Relaxed structures from a DFT study of Mn on Si's site at the Lomer edge dislocation in Si (Fd-3m)

They can include metastable forms and reference structures, such as a clean host or a free molecule. Learned potentials proposed many of the starting structures, and made any amorphous part.

The defect in the dipole's cell (MnSi559, net moment 3 μB), relaxed in r2SCAN:
560
Lattice="19.118 -19.3038 -1.9265 19.1181 19.3038 1.9234 0 0 15.3992" pbc="T T T"
Si 19.199 -17.255 -0.001
Si 21.217 -15.874 -0.001
Si 17.39 -15.847 -0.001
Si 19.642 -11.76 0.004
Si 23.494 -11.775 0.017
Si 15.914 -11.672 -0.006
Si 12.143 -11.548 -0.004
Si 21.587 -10.404 0.015
Si 25.45 -10.378 -0.001
Si 10.205 -10.29 -0.002
Si 14.071 -10.284 -0.006
Si 17.817 -10.313 -0.006
Si 8.274 -6.473 -0.001
Si 12.115 -6.469 -0.002
Si 15.827 -6.296 0
Si 23.372 -6.185 -0.016
Si 19.428 -6.099 0.012
Si 27.339 -6.038 -0.005
Si 31.269 -6.035 -0.003
Si 10.193 -5.238 -0.002
Si 6.49 -5.026 -0.001
Si 13.894 -5.017 -0.002
Si 21.373 -4.812 -0.017
Si 17.519 -4.735 0.025
Si 25.267 -4.75 -0.009
Si 33.333 -4.741 -0.003
Si 29.304 -4.574 -0.004
Si 9.001 -1.248 -0.001
Si 11.381 -1.242 0
Si 5.411 -0.769 0
Si 1.539 -0.713 0
Si 14.96 -0.744 0.002
Si 18.843 -0.698 0
Si 22.719 -0.662 -0.002
Si 35.902 -0.669 -0.003
Si 26.663 -0.543 -0.003
Si 31.959 -0.545 -0.003
Si 18.848 -18.597 1.924
Si 17.58 -14.493 1.925
Si 21.399 -14.507 1.927
Si 23.409 -13.162 1.937
Si 19.533 -13.12 1.928
Si 15.837 -12.988 1.921
Si 10.199 -9.01 1.924
Si 14.057 -9.005 1.923
Si 17.786 -8.981 1.92
Si 21.545 -8.957 1.902
Si 25.444 -8.937 1.92
Si 29.308 -8.926 1.922
Si 8.266 -7.748 1.924
Si 12.131 -7.745 1.923
Si 15.899 -7.616 1.92
Si 19.62 -7.55 1.889
Si 23.462 -7.572 1.918
Si 27.369 -7.484 1.921
Si 10.193 -3.993 1.924
Si 6.582 -3.725 1.924
Si 13.804 -3.715 1.924
Si 21.206 -3.436 1.919
Si 25.154 -3.347 1.917
Si 33.46 -3.343 1.922
Si 29.308 -3.112 1.921
Si 8.503 -2.481 1.924
Si 11.879 -2.476 1.924
Si 4.986 -2.102 1.925
Si 15.373 -2.064 1.938
Si 19.193 -2.043 1.923
Si 23.05 -2.02 1.918
Si 35.567 -2.022 1.922
Si 27.051 -1.897 1.92
Si 31.564 -1.895 1.922
Si 7.941 1.89 1.925
Si 12.442 1.903 1.926
Si 3.939 2.015 1.926
Si 16.447 2.028 1.925
Si 20.308 2.06 1.924
Si 24.106 2.101 1.923
Si 34.521 2.097 1.922
Si 27.627 2.481 1.922
Si 31.005 2.481 1.923
Si 10.191 3.113 1.925
Si 6.047 3.335 1.926
Si 14.34 3.347 1.925
Si 18.29 3.442 1.925
Si 22.119 3.464 1.924
Si 25.704 3.723 1.923
Si 32.928 3.725 1.922
Si 29.317 3.996 1.922
Si 8.26 7.481 1.925
Si 12.131 7.485 1.924
Si 16.038 7.572 1.924
Si 19.882 7.565 1.923
Si 23.618 7.625 1.923
Si 27.389 7.75 1.922
Si 10.194 8.926 1.924
Si 14.057 8.936 1.924
Si 17.957 8.957 1.924
Si 21.727 8.985 1.923
Si 25.463 9.011 1.923
Si 23.681 12.992 1.923
Si 16.108 13.137 1.924
Si 19.975 13.108 1.923
Si 18.11 14.496 1.923
Si 21.927 14.485 1.923
Si 17.353 -3.408 1.952
Si 19.198 -17.254 3.85
Si 15.898 -11.678 3.848
Si 19.629 -11.742 3.846
Si 23.465 -11.734 3.845
Si 12.132 -11.553 3.848
Si 25.444 -10.369 3.847
Si 10.198 -10.291 3.849
Si 14.055 -10.29 3.848
Si 17.787 -10.316 3.846
Si 21.546 -10.34 3.839
Si 8.276 -6.473 3.849
Si 12.118 -6.471 3.848
Si 15.827 -6.306 3.847
Si 19.526 -6.191 3.838
Si 23.392 -6.169 3.844
Si 27.346 -6.035 3.846
Si 31.271 -6.035 3.847
Si 10.196 -5.239 3.848
Si 6.491 -5.026 3.849
Si 13.899 -5.019 3.848
Si 17.574 -4.806 3.846
Si 21.391 -4.807 3.843
Si 25.282 -4.74 3.846
Si 33.334 -4.74 3.847
Si 29.308 -4.572 3.847
Si 9.001 -1.249 3.849
Si 11.382 -1.242 3.85
Si 18.846 -0.701 3.85
Si 22.716 -0.668 3.847
Si 35.902 -0.669 3.847
Si 26.663 -0.545 3.846
Si 31.959 -0.545 3.847
Si 16.778 0.675 3.85
Si 20.656 0.717 3.849
Si 24.528 0.764 3.846
Si 34.095 0.765 3.847
Si 28.122 1.245 3.846
Si 30.505 1.246 3.847
Si 10.193 4.574 3.85
Si 14.217 4.744 3.849
Si 18.112 4.813 3.848
Si 21.931 4.82 3.848
Si 25.613 5.025 3.848
Si 33.025 5.029 3.845
Si 29.321 5.243 3.846
Si 12.155 6.038 3.849
Si 16.109 6.17 3.849
Si 19.978 6.198 3.848
Si 23.685 6.313 3.848
Si 27.398 6.474 3.847
Si 31.243 6.479 3.844
Si 17.955 10.348 3.849
Si 21.725 10.32 3.848
Si 25.46 10.294 3.848
Si 14.055 10.371 3.849
Si 16.036 11.734 3.849
Si 19.879 11.741 3.848
Si 23.615 11.68 3.847
Si 12.127 11.821 3.849
Si 22.117 15.841 3.848
Si 18.29 15.866 3.849
Si 20.307 17.248 3.848
Si 21.216 -15.874 3.851
Si 17.389 -15.847 3.85
Si 5.411 -0.77 3.85
Si 1.539 -0.713 3.85
Si 14.957 -0.743 3.86
Si 7.546 0.541 3.851
Si 12.828 0.557 3.854
Si 3.604 0.663 3.851
Si 6.18 4.723 3.858
Si 8.232 6.034 3.85
Si 18.847 -18.598 5.773
Si 17.58 -14.487 5.773
Si 21.394 -14.499 5.773
Si 19.532 -13.107 5.773
Si 23.392 -13.134 5.772
Si 15.829 -12.991 5.774
Si 10.198 -9.01 5.774
Si 14.055 -9.007 5.774
Si 17.785 -8.982 5.773
Si 21.548 -8.956 5.772
Si 25.445 -8.935 5.772
Si 29.309 -8.925 5.772
Si 8.265 -7.748 5.774
Si 12.13 -7.745 5.774
Si 15.897 -7.618 5.773
Si 19.625 -7.558 5.773
Si 23.465 -7.569 5.772
Si 27.371 -7.482 5.772
Si 10.196 -3.995 5.773
Si 6.583 -3.727 5.774
Si 13.805 -3.718 5.773
Si 17.385 -3.453 5.773
Si 21.208 -3.436 5.772
Si 25.159 -3.342 5.772
Si 33.46 -3.343 5.772
Si 29.309 -3.111 5.772
Si 8.505 -2.484 5.773
Si 11.881 -2.477 5.774
Si 4.987 -2.103 5.774
Si 15.395 -2.089 5.773
Si 19.195 -2.048 5.773
Si 23.051 -2.021 5.772
Si 35.567 -2.022 5.772
Si 27.054 -1.894 5.772
Si 31.565 -1.895 5.772
Si 7.942 1.888 5.778
Si 12.436 1.907 5.774
Si 3.939 2.015 5.777
Si 16.449 2.029 5.773
Si 20.308 2.061 5.773
Si 24.104 2.097 5.772
Si 34.519 2.098 5.772
Si 27.627 2.48 5.771
Si 31.004 2.481 5.771
Si 10.189 3.115 5.775
Si 6.048 3.331 5.781
Si 14.339 3.347 5.774
Si 18.29 3.443 5.773
Si 22.121 3.464 5.773
Si 25.703 3.721 5.772
Si 32.927 3.726 5.77
Si 29.316 3.996 5.771
Si 8.254 7.484 5.774
Si 12.128 7.486 5.774
Si 16.036 7.573 5.774
Si 19.88 7.565 5.773
Si 23.615 7.625 5.772
Si 27.384 7.749 5.772
Si 10.19 8.928 5.774
Si 14.055 8.936 5.774
Si 17.955 8.958 5.774
Si 21.725 8.985 5.773
Si 25.46 9.011 5.773
Si 23.681 12.992 5.772
Si 16.109 13.137 5.774
Si 19.975 13.108 5.773
Si 18.111 14.496 5.773
Si 21.928 14.485 5.773
Si 19.198 -17.254 7.697
Si 21.216 -15.874 7.694
Si 17.389 -15.846 7.696
Si 15.898 -11.678 7.699
Si 19.629 -11.741 7.7
Si 23.465 -11.734 7.7
Si 12.132 -11.553 7.699
Si 25.445 -10.369 7.698
Si 10.198 -10.291 7.699
Si 14.055 -10.29 7.7
Si 17.787 -10.316 7.7
Si 21.546 -10.341 7.704
Si 8.276 -6.474 7.699
Si 12.118 -6.471 7.699
Si 15.827 -6.306 7.699
Si 19.526 -6.191 7.708
Si 23.392 -6.169 7.7
Si 27.346 -6.035 7.698
Si 31.271 -6.035 7.697
Si 10.196 -5.239 7.699
Si 6.491 -5.027 7.699
Si 13.899 -5.018 7.699
Si 17.574 -4.806 7.701
Si 21.391 -4.807 7.702
Si 25.283 -4.74 7.698
Si 33.334 -4.74 7.697
Si 29.308 -4.572 7.697
Si 9.002 -1.254 7.698
Si 11.383 -1.244 7.699
Si 5.412 -0.772 7.699
Si 1.539 -0.714 7.699
Si 14.958 -0.744 7.687
Si 18.846 -0.701 7.696
Si 22.716 -0.667 7.697
Si 35.901 -0.669 7.697
Si 26.664 -0.544 7.699
Si 31.958 -0.545 7.697
Si 7.549 0.535 7.699
Si 12.828 0.556 7.694
Si 3.604 0.66 7.699
Si 16.779 0.675 7.696
Si 20.656 0.717 7.696
Si 24.528 0.764 7.699
Si 34.093 0.765 7.697
Si 28.123 1.247 7.698
Si 30.506 1.249 7.698
Si 10.19 4.576 7.699
Si 6.168 4.739 7.699
Si 14.216 4.745 7.699
Si 18.112 4.813 7.698
Si 21.93 4.82 7.698
Si 25.611 5.024 7.697
Si 33.02 5.025 7.697
Si 29.317 5.241 7.697
Si 8.228 6.037 7.699
Si 12.153 6.038 7.699
Si 16.108 6.171 7.699
Si 19.977 6.198 7.698
Si 23.684 6.312 7.697
Si 27.395 6.473 7.697
Si 31.238 6.475 7.697
Si 17.955 10.348 7.699
Si 21.724 10.32 7.698
Si 25.459 10.294 7.698
Si 14.055 10.371 7.699
Si 16.036 11.734 7.699
Si 19.879 11.741 7.698
Si 23.614 11.68 7.697
Si 12.128 11.822 7.699
Si 22.117 15.841 7.698
Si 18.29 15.866 7.699
Si 20.307 17.247 7.698
Si 18.848 -18.597 9.622
Si 17.58 -14.493 9.621
Si 21.399 -14.507 9.619
Si 23.41 -13.163 9.607
Si 19.533 -13.12 9.617
Si 15.838 -12.987 9.626
Si 10.199 -9.011 9.624
Si 14.057 -9.005 9.625
Si 17.787 -8.98 9.627
Si 21.546 -8.957 9.641
Si 25.444 -8.937 9.625
Si 29.309 -8.926 9.623
Si 8.266 -7.748 9.624
Si 12.131 -7.745 9.625
Si 15.899 -7.615 9.626
Si 23.462 -7.572 9.626
Si 27.37 -7.484 9.623
Si 10.194 -3.995 9.625
Si 6.582 -3.727 9.624
Si 13.805 -3.715 9.624
Si 17.354 -3.409 9.595
Si 21.206 -3.436 9.625
Si 25.154 -3.346 9.626
Si 33.459 -3.343 9.622
Si 29.308 -3.112 9.623
Si 8.504 -2.483 9.624
Si 11.879 -2.477 9.624
Si 4.986 -2.103 9.624
Si 15.374 -2.065 9.609
Si 19.193 -2.043 9.623
Si 23.05 -2.02 9.626
Si 35.566 -2.022 9.622
Si 27.051 -1.897 9.624
Si 31.564 -1.895 9.622
Si 7.942 1.887 9.619
Si 12.442 1.902 9.621
Si 3.939 2.015 9.622
Si 16.448 2.029 9.621
Si 20.308 2.06 9.622
Si 24.105 2.101 9.622
Si 34.519 2.098 9.621
Si 27.627 2.482 9.623
Si 31.004 2.482 9.624
Si 10.191 3.113 9.622
Si 6.049 3.331 9.616
Si 14.34 3.347 9.623
Si 18.29 3.442 9.622
Si 22.119 3.464 9.622
Si 25.704 3.724 9.622
Si 32.928 3.726 9.624
Si 29.317 3.997 9.624
Si 8.254 7.484 9.624
Si 12.128 7.486 9.624
Si 16.036 7.572 9.624
Si 19.88 7.565 9.623
Si 23.615 7.624 9.622
Si 27.384 7.748 9.622
Si 10.19 8.928 9.624
Si 14.055 8.936 9.624
Si 17.955 8.957 9.624
Si 21.725 8.985 9.623
Si 25.46 9.01 9.623
Si 23.681 12.991 9.623
Si 16.109 13.137 9.624
Si 19.975 13.108 9.623
Si 18.111 14.496 9.623
Si 21.928 14.485 9.623
Si 19.621 -7.551 9.657
Si 19.199 -17.254 11.547
Si 21.217 -15.874 11.546
Si 17.39 -15.847 11.547
Si 19.642 -11.76 11.541
Si 23.495 -11.776 11.527
Si 21.589 -10.406 11.527
Si 25.45 -10.378 11.546
Si 8.274 -6.474 11.55
Si 12.116 -6.47 11.55
Si 15.827 -6.296 11.547
Si 19.433 -6.101 11.534
Si 27.339 -6.038 11.549
Si 31.269 -6.035 11.547
Si 6.49 -5.026 11.55
Si 13.895 -5.018 11.549
Si 17.522 -4.738 11.522
Si 33.333 -4.741 11.547
Si 29.304 -4.574 11.548
Si 9.001 -1.248 11.547
Si 11.381 -1.242 11.548
Si 5.411 -0.769 11.548
Si 1.539 -0.713 11.549
Si 14.96 -0.744 11.544
Si 18.843 -0.698 11.546
Si 22.719 -0.662 11.547
Si 35.901 -0.669 11.546
Si 26.663 -0.543 11.548
Si 31.959 -0.545 11.547
Si 7.545 0.542 11.547
Si 12.83 0.555 11.547
Si 3.603 0.663 11.548
Si 16.778 0.678 11.547
Si 20.656 0.718 11.547
Si 24.529 0.768 11.547
Si 34.095 0.765 11.546
Si 28.123 1.246 11.547
Si 30.505 1.247 11.548
Si 10.194 4.573 11.547
Si 6.18 4.722 11.539
Si 14.217 4.744 11.548
Si 18.112 4.811 11.548
Si 21.931 4.82 11.548
Si 25.613 5.026 11.547
Si 33.025 5.03 11.549
Si 29.321 5.244 11.549
Si 8.232 6.033 11.546
Si 12.155 6.037 11.548
Si 16.11 6.17 11.548
Si 19.978 6.198 11.548
Si 23.685 6.312 11.547
Si 27.398 6.475 11.548
Si 31.243 6.48 11.55
Si 17.955 10.348 11.549
Si 21.725 10.32 11.548
Si 25.46 10.294 11.548
Si 14.056 10.371 11.549
Si 16.036 11.734 11.549
Si 19.879 11.741 11.548
Si 23.615 11.68 11.548
Si 12.127 11.821 11.549
Si 22.117 15.841 11.548
Si 18.289 15.866 11.548
Si 20.307 17.247 11.548
Si 15.915 -11.672 11.554
Si 12.143 -11.547 11.552
Si 10.206 -10.289 11.55
Si 14.072 -10.283 11.554
Si 17.817 -10.313 11.554
Si 23.374 -6.184 11.56
Si 10.194 -5.239 11.55
Si 21.375 -4.81 11.562
Si 25.268 -4.749 11.552
Si 18.848 -18.597 13.473
Si 17.583 -14.493 13.473
Si 21.399 -14.507 13.472
Si 23.403 -13.151 13.472
Si 19.536 -13.118 13.472
Si 15.838 -12.991 13.473
Si 21.569 -9.096 13.469
Si 10.216 -9.008 13.474
Si 14.101 -8.99 13.474
Si 17.872 -8.965 13.474
Si 25.444 -8.942 13.472
Si 29.311 -8.928 13.472
Si 8.276 -7.749 13.474
Si 12.156 -7.744 13.474
Si 15.968 -7.603 13.473
Si 23.434 -7.613 13.471
Mn 19.781 -7.493 13.475
Si 27.371 -7.489 13.472
Si 10.192 -3.992 13.473
Si 6.582 -3.725 13.474
Si 13.802 -3.715 13.473
Si 17.359 -3.416 13.472
Si 21.205 -3.422 13.472
Si 25.153 -3.343 13.471
Si 33.459 -3.343 13.472
Si 29.307 -3.111 13.472
Si 8.503 -2.479 13.473
Si 11.878 -2.474 13.474
Si 4.985 -2.101 13.474
Si 15.378 -2.069 13.472
Si 19.189 -2.038 13.472
Si 23.05 -2.015 13.472
Si 35.566 -2.022 13.471
Si 27.05 -1.896 13.472
Si 31.564 -1.895 13.472
Si 7.941 1.89 13.473
Si 12.441 1.903 13.473
Si 3.939 2.015 13.473
Si 16.448 2.029 13.473
Si 20.308 2.06 13.472
Si 24.106 2.101 13.472
Si 34.521 2.097 13.471
Si 27.627 2.481 13.472
Si 31.005 2.481 13.472
Si 10.191 3.113 13.473
Si 6.047 3.335 13.471
Si 14.34 3.347 13.473
Si 18.29 3.442 13.473
Si 22.119 3.464 13.473
Si 25.704 3.724 13.472
Si 32.928 3.725 13.472
Si 29.317 3.996 13.472
Si 8.26 7.48 13.472
Si 12.131 7.484 13.473
Si 16.038 7.572 13.473
Si 19.881 7.564 13.473
Si 23.618 7.625 13.473
Si 27.389 7.75 13.473
Si 10.194 8.926 13.473
Si 14.057 8.935 13.473
Si 17.957 8.957 13.473
Si 21.727 8.985 13.473
Si 25.463 9.01 13.473
Si 23.681 12.992 13.473
Si 16.108 13.137 13.474
Si 19.975 13.108 13.473
Si 18.11 14.496 13.473
Si 21.928 14.485 13.473
Si 7.545 0.541 15.399
Si 12.83 0.555 15.399
Si 3.604 0.663 15.399
Si 16.778 0.678 15.399
Si 20.656 0.718 15.398
Si 24.529 0.768 15.398
Si 34.095 0.765 15.396
Si 28.123 1.246 15.396
Si 30.506 1.247 15.397
Si 10.193 4.573 15.399
Si 6.174 4.729 15.398
Si 14.217 4.744 15.399
Si 18.112 4.811 15.398
Si 21.931 4.82 15.398
Si 25.613 5.025 15.397
Si 33.025 5.027 15.397
Si 29.32 5.243 15.397
Si 8.232 6.033 15.398
Si 12.155 6.037 15.398
Si 16.11 6.17 15.399
Si 19.978 6.198 15.398
Si 23.685 6.312 15.397
Si 27.397 6.474 15.397
Si 31.242 6.477 15.397
Si 17.957 10.348 15.398
Si 21.728 10.32 15.397
Si 25.467 10.295 15.397
Si 14.057 10.371 15.398
Si 16.038 11.734 15.398
Si 19.881 11.741 15.398
Si 23.619 11.679 15.397
Si 12.129 11.82 15.398
Si 22.116 15.842 15.398
Si 18.289 15.866 15.398
Si 20.307 17.248 15.397
